Simulation summary

1. Ru(acac)2(CO)2/purge/H2/purge cycle for thermal ALD of Ru on Ru(10-11), doses: 10 Pa for 2 s then 100 Pa for 10 s, with 5 s purges, acac: acetylacetonate: a mean-field microkinetic model on optB88-vdW//rev-vdW-DF2 (worse than guessing on published processes) (remark: this model missed its lab check; the precursor already loosens a ligand as it lands; the model has no sink for the precursor's carbon, so any that stays limits growth; no growth of Ru; that may be false, as this functional puts deposition too far uphill) net Ru GPC at 200 °C 0.00 atoms/nm²
2. thermal RuSi ALD with RuH2(PF3)4 in the first half-cycle and SiH2Cl2 in the second on the Ru/Si-terminated RuSi(110) substrate (CsCl structure type), doses: 10 Pa for 2 s then 100 Pa for 10 s, with 5 s purges: a mean-field microkinetic model on rev-vdW-DF2 (worse than guessing on published processes) (remark: this model missed its lab check; growth from the precursor alone may be false; some by-products' volatility is assumed; by-products leave only because the model's crowding weakens their binding; unlimited, CVD-like growth from an endless supply of gas, off the film's composition; the precursor alone deposits more if its residues can form a compound; not yet steady) net Ru GPC at 300 °C 0.43 atoms/nm², net Si GPC at 300 °C 0.64 atoms/nm², net Ru GPC at 400 °C 0.28 atoms/nm², net Si GPC at 400 °C 0.41 atoms/nm²